DFT (r2SCAN) gives Mg_Ti at the coincidence-site interface between C54 TiSi2(001) and 3C-SiC(111) terminated by Si (most favourable site, one solute atom every 0.59 nm², surface cells coinciding 3:7, rotation angle 10.7°, SiC strained 1.6%/1%, a-shortest, c-longest axis setting) (remark: an idealized interface, with no sites tried inside the SiC) a smallest Mg-Si spacing around the Mg solute of 2.62 Å, a smallest Mg-Ti spacing around the Mg solute of 2.94 Å, a smallest Mg-C spacing around the Mg solute of 3.34 Å, a Bader charge on the Mg solute atom of 1.60 e and a magnesium solute atomic volume from Voronoi analysis of 15.5 Å³.